First-principles data

1. beta-gallium(III) oxide, silver substituting for gallium, charge -2, on the Ga site with 6 O at 1.94 to 2.07 Å, atom: Ga with 6 O at 1.87 to 2.10 Å, 3.1 Å from the defect: HSE06 ΔSCF on r2SCAN geometries (remark: such values missed their lab check, which had only other elements) gallium 2p core-electron binding energy minus its value at the same site in the defect-free lattice -0.96 eV, Ga 2p BE shift referenced to the mean over Ga sites in the pristine host -1.00 eV
2. amorphous gallium-zinc oxide (5:1 Ga:Zn), Ga atom (with a share of the trapped electrons; neighbours O at 1.86, 1.87 and 1.94 Å; nearest metal Ga at 2.41 Å; 3.94 Å from the defect) at interstitial H (charge -1; as a hydroxyl; nearest metals Ga at 2.4 Å, Ga at 2.5 Å, Ga at 2.6 Å, Ga at 3.1 Å and Ga at 3.2 Å): r2SCAN ΔSCF (remark: not checked against measurements; a learned potential made the glass; metals trap two of the electrons; includes a lasting rearrangement of the glass; without the cell's charged background, about 0.2 eV higher per unit of positive charge) ΔBE(Ga 2p) relative to the Ga mean in the defect-free film -0.32 eV
3. amorphous In-Ga-Zn oxide (In:Ga:Zn = 2:3:1), Ga atom (neighbours O at 1.77, 1.83, 1.86 and 1.88 Å; nearest metal Ga at 3.03 Å; 2.3 Å from the defect) at interstitial H (charge +1; as a hydroxyl; nearest metals Ga at 2.3 Å, Zn at 2.5 Å, In at 2.6 Å, Ga at 3.0 Å and In at 3.2 Å): HSE06 ΔSCF on r2SCAN geometries (remark: not checked against measurements; a learned potential made the glass; without the cell's charged background, about 0.2 eV higher per unit of positive charge) ΔBE(Ga 2p) relative to the Ga mean in the defect-free film 0.12 eV
4. amorphous indium-gallium oxide (1:5 In:Ga), Ga atom (neighbours O at 1.81, 1.87 and 1.88 Å; H at 1.62 Å; nearest metal Ga at 3.09 Å; 1.62 Å from the defect) at an O vacancy holding two H (charge +2; as one H on metal and a hydroxyl; the missing O was bonded to 1 In and 2 Ga; nearest metals Ga at 1.8 Å, Ga at 1.9 Å, In at 2.5 Å, Ga at 3.2 Å and Ga at 3.6 Å): HSE06 ΔSCF on r2SCAN geometries (remark: not checked against measurements; a learned potential made the glass; without the cell's charged background, about 0.2 eV higher per unit of positive charge) ΔBE(Ga 2p) relative to the Ga mean in the defect-free film 0.58 eV